First-principles data

With r²SCAN ΔSCF on r²SCAN+rVV10 geometries, we obtain for a surface Ta atom (bonded to 5 N, and to S of the adsorbate; 0.7 Å below the adsorbate-free surface's top heavy atom) beside intact adsorbed thiophene on clean c-TaN(100) with a distorted structure (at a coverage of 0.65/nm²) (remark: its lab check passed, but had no case like this; the thin slab distorts; the surface is metastable, as it has a lower form; the slab is probably too thin, so it may be 0.4 eV off) a ΔEB(Ta 4f7/2) relative to the substrate line of -0.12 eV, an initial-state component of the Ta 4f7/2 binding energy shift with respect to the substrate line of -0.20 eV and a Ta 4f7/2 core-level shift from the substrate line (final-state part only) of 0.08 eV.